[r2SCAN+rVV10] triclinic C14H14Cl2CuN2O2 [#2]: elastic constant (C45) = 0.6 GPa, elastic constant (C46) = -1.6 GPa, elastic constant (C56) = 2.5 GPa
[r2SCAN+rVV10] La2ScSb2 [P4/mbm]: states at the Fermi level per eV per atom of its element (La 5d) = 0.96, states at the Fermi level per eV per atom of its element (La 4f) = 0.087, states at the Fermi level per eV per atom of its element (Sc 3d) = 1.78, states at the Fermi level per eV per atom of its element (Sb 5s) = 0.008, states at the Fermi level per eV per atom of its element (Sb 5p) = 0.073
[r2SCAN+rVV10] monoclinic InHgRbI4 [#12]: energy above hull = 64 meV/atom, cohesive energy = 2.24 eV/atom, density = 4.75 g/cm³, formation energy with spin-orbit coupling = -0.786 eV/atom
[DFT (r2SCAN)] tetragonal Ag3Sr2Ba [#123]: wavelength (dip in reflectance) = 700 nm, reflectance (dip in reflectance) = 33 %
[r2SCAN+rVV10] monoclinic C13H14N2O2S [#4]: electrons per atom (filled shells, C 2p) = 2.9, band centre from the valence band top (filled shells, C 2p) = -4.73 eV, electrons per atom (filled shells, H 1s) = 0.7, band centre from the valence band top (filled shells, H 1s) = -5.76 eV, electrons per atom (filled shells, O 2p) = 4.8, band centre from the valence band top (filled shells, O 2p) = -3.42 eV
[DFT (r2SCAN)] Ba3AgAu [Pnma]: mean Bader basin volume (Ba) = 35.8 Å³, mean Bader basin volume (Ag) = 49.7 Å³, mean Bader basin volume (Au) = 46.1 Å³
[DFT (r2SCAN)] monoclinic Au2PdCa8 [#12]: resistivity times mean free path along worst axis = 23.1 ×10⁻¹⁶ Ω m²
[DFT (r2SCAN)] monoclinic Ga2Zn8Ni [#12]: plasma frequency = 5.88 eV, rms Fermi velocity = 9.38 ×10⁵ m/s, resistivity times mean free path = 14.2 ×10⁻¹⁶ Ω m², lowest plasma frequency = 4.64 eV, highest plasma frequency = 7.29 eV, resistivity times mean free path along best axis = 9.83 ×10⁻¹⁶ Ω m²